Calculated properties

Ru3Ir2NiAl2 (P4/mmm), (110) surface, 9.6 Å film by DFT-r2SCAN -> density of states within about 0.2 eV of the Fermi level 0.871 states/eV per atom
Ir7Cu (Fm-3m) by DFT-HSE06 -> density of states within about 0.4 eV of the Fermi level 0.831 states/eV per atom
Ba5Au2Ga (I4/mcm), neutral vacant gallium site, 32-atom cell, from the pure elements by DFT-PBEsol -> defect formation energy 1.0 eV
CuInSn, (101) film, about 11 Å thick ({111} on the underlying cubic axes) by DFT-r2SCAN (remark: doubtful) -> density of states within about 0.2 eV of the Fermi level 0.364 states/eV per atom
Mg2NbPd3 (101) (P4/mmm), 14.1 Å film by DFT-HSE06 -> density of states within about 0.2 eV of the Fermi level 0.431 states/eV per atom
V2NAs (11-20) (P63/mmc), 7.6 Å film by DFT-r2SCAN -> surface energy 1.6 J/m²
KAgF6 (11-20) (R-3m), 3.8 Å film by DFT-HSE06 -> ionization potential 11.2 eV
sylvanite (AuAgTe4), neutral vacant tellurium site (4-fold site), 24-atom cell by DFT-PBEsol -> mean outward shift of the defect site's first shell of neighbours 0.083 Å, largest shift of a host atom 0.288 Å